Simulation summary

crystal & space group & system & functional & result \\
\hline
HgCdS$_{2}$ & P6$_{3}$mc & lattice fixed to that of HgZnS$_{2}$ & DFT-PBEsol & average nearest-neighbor distance 2.427 Å; average nearest-neighbor distance at the 4-coordinate Cd site 2.425 Å \\
Ag$_{3}$CuIn$_{8}$ & C222 & -4.5% biaxial strain parallel to (001), zero out-of-plane strain & DFT-r2SCAN & average nearest-neighbor distance 2.768 Å; shortest bond length from In to its first coordination sphere 2.808 Å; longest In–X distance (X = first-shell neighbor) 3.789 Å \\
FeB-type TiSi & Pnma & +1% uniaxial strain along [010], other dimensions held & DFT-PBEsol & average nearest-neighbor distance 2.476 Å; shortest bond length from Si to its first coordination sphere 2.403 Å; longest Si–X distance (X = first-shell neighbor) 2.739 Å \\
TaWN2 & Imm2 & +4.5% shear strain between [100] and [001] & DFT-PBE & average nearest-neighbor distance 2.199 Å; shortest bond length from W to its first coordination sphere 2.204 Å; longest W–X distance (X = first-shell neighbor) 2.254 Å \\
PbZrO$_{3}$ (lead zirconate) & I4/m & lattice fixed to that of PbTiO$_{3}$ & DFT-PBE & average nearest-neighbor distance 2.030 Å; average nearest-neighbor distance at the 4-coordinate Zr site 1.990 Å \\
Tl$_{3}$Ga$_{3}$Se$_{2}$STe$_{3}$ & - & 2D sheet & DFT-PBEsol & average nearest-neighbor distance 2.597 Å; thickness t measured between outermost atomic centres 5.317 Å; unit-cell parameter a 6.938 Å; average nearest-neighbor distance at the 4-coordinate Tl site 2.778 Å \\
InGa7Se4S4 & Cm & +2% uniaxial strain along [010], other dimensions held & PBE+D3(BJ) & average nearest-neighbor distance 2.415 Å; shortest bond length from Se to its first coordination sphere 2.447 Å; longest Se–X distance (X = first-shell neighbor) 2.617 Å \\
TiSnS$_{4}$ & - & 2D sheet & DFT-PBE & average nearest-neighbor distance 2.485 Å; thickness t measured between outermost atomic centres 2.905 Å; unit-cell parameter a 3.549 Å; unit cell dimension b 6.300 Å; average nearest-neighbor distance at the 6-coordinate Ti site 2.469 Å \\
SiP (silicon phosphide) & - & 2D sheet, lattice fixed to that of GeP & DFT-PBEsol & average nearest-neighbor distance 2.291 Å; thickness t measured between outermost atomic centres 4.590 Å; average nearest-neighbor distance at the 4-coordinate Si site 2.315 Å \\
BaSrTi$_2$O$_6$ & P4/mmm & on the lattice of BaSrHf2O6 & DFT-r2SCAN & average nearest-neighbor distance 2.223 Å; average nearest-neighbor distance at the 6-coordinate Ti site 2.067 Å \\
W$_{2}$MoO$_{9}$ & Cmmm & +3.6% biaxial strain parallel to (001), zero out-of-plane strain & DFT-PBE & average nearest-neighbor distance 1.944 Å; shortest bond length from O to its first coordination sphere 1.915 Å; longest O–X distance (X = first-shell neighbor) 1.976 Å \\
MgPtTiO$_{4}$ & Imma & under uniaxial strain of +2% in the [001] direction, other dimensions fixed & DFT-PBEsol & average nearest-neighbor distance 1.996 Å; shortest bond length from Mg to its first coordination sphere 2.019 Å; longest Mg–X distance (X = first-shell neighbor) 2.091 Å \\
GaAl$_{2}$N$_{3}$ & P3m1 & strained +1.5% in shear between [11$\bar{2}$0] and [1$\bar{1}$00] & DFT-PBEsol & average nearest-neighbor distance 1.899 Å; shortest bond length from N to its first coordination sphere 1.887 Å; longest N–X distance (X = first-shell neighbor) 1.955 Å \\
SiO$_{2}$ (silica) & C2 & +1.5% biaxial strain parallel to (001), zero out-of-plane strain & DFT-PBE & average nearest-neighbor distance 1.634 Å; shortest bond length from Si to its first coordination sphere 1.624 Å; longest Si–X distance (X = first-shell neighbor) 1.657 Å \\
Cd$_{6}$TeS$_{3}$Se$_{2}$ & Cm & +1% biaxial strain parallel to (001), zero out-of-plane strain & DFT-r2SCAN & average nearest-neighbor distance 2.616 Å; shortest bond length from S to its first coordination sphere 2.566 Å; longest S–X distance (X = first-shell neighbor) 2.607 Å \\
Nb$_{2}$W$_{2}$S$_{5}$TeSe$_{2}$ & Pm & strained +2.25% in shear between [010] and [100] & r2SCAN+D3(BJ) & average nearest-neighbor distance 2.470 Å; shortest bond length from S to its first coordination sphere 2.407 Å; longest S–X distance (X = first-shell neighbor) 2.448 Å \\